Formula; Space group; Case; Functional; Remark; Result
Ca₃VO₆; Cmc2₁, No. 36; -; r2SCAN meta-GGA; -; formation energy -2.92 eV/atom
rock-salt YS; -; spin-orbit: if heavy; r2SCAN meta-GGA; -; "phonon-limited resistivity at 300 K along the best direction in r2SCAN, with any correction for spin-orbit coupling 23.49 μΩ cm; ratio of the highest to the lowest resistivity by direction in r2SCAN, with any correction for spin-orbit coupling 1.00; phonon-limited resistivity at 77 K by Ziman's formula 4.20 μΩ cm; rise of the phonon-limited resistivity with temperature at 300 K in r2SCAN, with any correction for spin-orbit coupling 0.356 % per K; Drude lifetime of the electrons at 300 K in r2SCAN, with any correction for spin-orbit coupling 4.4 fs; plasma energy in r2SCAN, with any correction for spin-orbit coupling 6.89 eV"
Sn3W(PO4)6; R3; -; G₀W₀@r²SCAN; -; computed excess of the least direct gap over the band gap by G0W0, before the exciton 0.04 eV
Ca₃PbS₄; R-3m, No. 166; -; HSE06 hybrid DFT; -; computed least direct gap 3.02 eV
zircon-type HoCrO₄(100) surface; -; -; r2SCAN meta-GGA; -; surface energy 0.64 J/m2
Ca₂CdN₂; I4/mmm, No. 139; -; r2SCAN meta-GGA; -; computed least direct gap 1.07 eV
YRu2Si2; I4/mmm; -; r²SCAN with the coupling to phonons; -; Sommerfeld coefficient γ in r2SCAN 6.22 mJ/(mol K²)
Nb₄SiC₂; Cmcm, No. 63; -; anisotropic Eliashberg theory in r²SCAN; -; superconducting temperature by anisotropic Eliashberg theory in r2SCAN, with any correction for spin-orbit coupling 0.7 K
As₂S₂O₉; P2₁/c, No. 14; -; r2SCAN meta-GGA; -; formation energy -1.26 eV/atom
EuMnSbF; P4/nmm, No. 129; -; r2SCAN meta-GGA; the magnetic order is undecided; magnetic moment 0.00 μB/atom
δ′-Ti₂N; I4₁/amd, No. 141; -; r2SCAN meta-GGA; -; "ratio of the second-greatest to the greatest of the three principal plasma energies 1; share of sunlight that a flat surface absorbs 43 %; transmittance of daylight through a film 10 nm thick 23 %; plasmonic quality −ε1/ε2 at 633 nm 0.01; reflectance at 633 nm 54 %; contrast of the reflectance between polarisations at 633 nm 5 points"
TiTe₅; Cmcm, No. 63; -; r2SCAN meta-GGA; -; "spin polarisation of the current, negative for the minority spin 0.00 %; lowest plasma frequency of any direction 0.34 eV; highest plasma frequency of any direction 2.88 eV; resistivity times mean free path 58.4 10⁻¹⁶ Ω m²; resistivity times mean free path, along the best axis 35.9 10⁻¹⁶ Ω m²; root-mean-square Fermi velocity 5.64 10⁵ m/s"